Simulation summary

tetragonal LiY4Ru3 (P4/mmm); r2SCAN meta-GGA; wavelength at the reflectance minimum: 400 nm; reflectivity at the bottom of the spectral dip: 38 %
tetragonal Hf4MnPd (P4/mmm); r2SCAN meta-GGA; wavelength at the reflectance minimum: 450 nm; reflectivity at the bottom of the spectral dip: 48 %
hexagonal YMg7 (P-6m2); r2SCAN meta-GGA; wavelength at the reflectance minimum: 400 nm; reflectivity at the bottom of the spectral dip: 66 %
Sr3Au2Ge2 (C2/m); r2SCAN meta-GGA; wavelength at the reflectance minimum: 710 nm; reflectivity at the bottom of the spectral dip: 36 %
tetragonal Mg2HfTiRh4 (P4/mmm); r2SCAN meta-GGA; wavelength at the reflectance minimum: 570 nm; reflectivity at the bottom of the spectral dip: 33 %
Mg3AuIn (Pm-3m); r2SCAN meta-GGA; wavelength at the reflectance minimum: 470 nm; reflectivity at the bottom of the spectral dip: 71 %
cubic MnRuIrSi (F-43m); r2SCAN meta-GGA; wavelength at the reflectance minimum: 440 nm; reflectivity at the bottom of the spectral dip: 46 %
CaPd3Zn2 (P6/mmm); r2SCAN meta-GGA; wavelength at the reflectance minimum: 650 nm; reflectivity at the bottom of the spectral dip: 58 %
monoclinic Zr3BiTe (P2_1/m); r2SCAN+rVV10; wavelength at the reflectance minimum: 410 nm; reflectivity at the bottom of the spectral dip: 40 %
CaNiGe2Si (I4mm); r2SCAN meta-GGA; wavelength at the reflectance minimum: 600 nm; reflectivity at the bottom of the spectral dip: 50 %
tetragonal LaMg2Rh2 (I4/mmm); r2SCAN meta-GGA; wavelength at the reflectance minimum: 480 nm; reflectivity at the bottom of the spectral dip: 53 %
Fe3NiN (Pm-3m); r2SCAN meta-GGA; wavelength at the reflectance minimum: 410 nm; reflectivity at the bottom of the spectral dip: 41 %
YPd2Sb (Fm-3m); r2SCAN meta-GGA; wavelength at the reflectance minimum: 390 nm; reflectivity at the bottom of the spectral dip: 29 %
tetragonal SrCr2P2 (I4/mmm); r2SCAN meta-GGA; wavelength at the reflectance minimum: 460 nm; reflectivity at the bottom of the spectral dip: 29 %
hexagonal SrPdSb (P-6m2); r2SCAN+rVV10; wavelength at the reflectance minimum: 740 nm; reflectivity at the bottom of the spectral dip: 17 %
tetragonal Ti2Cu3 (P4/nmm); r2SCAN meta-GGA; wavelength at the reflectance minimum: 400 nm; reflectivity at the bottom of the spectral dip: 43 %
Y2PS (R-3m); r2SCAN meta-GGA; wavelength at the reflectance minimum: 630 nm; reflectivity at the bottom of the spectral dip: 3 %
monoclinic Sr2AgGa2 (C2/m); r2SCAN meta-GGA; wavelength at the reflectance minimum: 400 nm; reflectivity at the bottom of the spectral dip: 38 %
tetragonal Ca2GaGe2 (P4/mbm); r2SCAN meta-GGA; wavelength at the reflectance minimum: 420 nm; reflectivity at the bottom of the spectral dip: 47 %
rhombohedral Y8CP3Se3 (R-3m); r2SCAN meta-GGA; wavelength at the reflectance minimum: 610 nm; reflectivity at the bottom of the spectral dip: 18 %
Sr2AlGe3 (Fmmm); r2SCAN meta-GGA; wavelength at the reflectance minimum: 580 nm; reflectivity at the bottom of the spectral dip: 40 %
orthorhombic PtSi2 (Cmce); r2SCAN meta-GGA; wavelength at the reflectance minimum: 480 nm; reflectivity at the bottom of the spectral dip: 42 %
orthorhombic Mg8Pd2Sn (Imm2); r2SCAN meta-GGA; wavelength at the reflectance minimum: 670 nm; reflectivity at the bottom of the spectral dip: 67 %
hexagonal Ba3ZrIr2O9 (P6_3/mmc); r2SCAN meta-GGA; wavelength at the reflectance minimum: 470 nm; reflectivity at the bottom of the spectral dip: 14 %
BaMgCu2 (P63/mmc); r2SCAN meta-GGA; wavelength at the reflectance minimum: 410 nm; reflectivity at the bottom of the spectral dip: 37 %
tetragonal Ca2Ni3PdP4 (P-4m2); r2SCAN meta-GGA; wavelength at the reflectance minimum: 410 nm; reflectivity at the bottom of the spectral dip: 31 %
monoclinic Ca3ScZr2As6 (C2/m); r2SCAN meta-GGA; wavelength at the reflectance minimum: 450 nm; reflectivity at the bottom of the spectral dip: 27 %
rhombohedral BaMgIn2 (R-3m); r2SCAN meta-GGA; wavelength at the reflectance minimum: 560 nm; reflectivity at the bottom of the spectral dip: 48 %
hexagonal ScMgZn (P6_3/mmc); r2SCAN meta-GGA; wavelength at the reflectance minimum: 560 nm; reflectivity at the bottom of the spectral dip: 47 %
cubic La2AgIn (Fm-3m); r2SCAN meta-GGA; wavelength at the reflectance minimum: 630 nm; reflectivity at the bottom of the spectral dip: 53 %
orthorhombic Sc3As2 (Pnma); r2SCAN meta-GGA; wavelength at the reflectance minimum: 630 nm; reflectivity at the bottom of the spectral dip: 28 %
rhombohedral Zr3TaC2N2 (R-3m); r2SCAN meta-GGA; wavelength at the reflectance minimum: 450 nm; reflectivity at the bottom of the spectral dip: 15 %